DFT results

HSE06 predicts that near-interface N vacancy in Al₂O₃/GaN(0001) (GaN (0001̄) N-face against Al₂O₃, interface 2, 3.5 Å into GaN, site bonded to 4 Ga) (remark: one site in one model; a metastable level; this method missed its lab check) has a defect level (+1/0) above EV of a-Al₂O₃ of 4.56 eV, an Ec − E(+1/0), amorphous Al₂O₃ of 0.87 eV, a 0/-1 CTL relative to the GaN VBM of 3.07 eV, a distance below the GaN CBM of the Fermi level at which charge states 0 and -1 have equal formation energy of 0.14 eV, a defect level (0/-1) above EV of a-Al₂O₃ of 4.54 eV and an Ec − E(0/-1), amorphous Al₂O₃ of 0.90 eV.

TASK predicts that O-deficient site (V_O) with 2 H added, close to the a-Al₂O₃/a-SiO₂ interface (a-Al₂O₃ side of interface 1, d = 2.1 Å) (remark: one site in one model; the same calculation in HSE06 missed its lab check) has a defect level (+2/0) above EV of a-Al₂O₃ of 2.52 eV.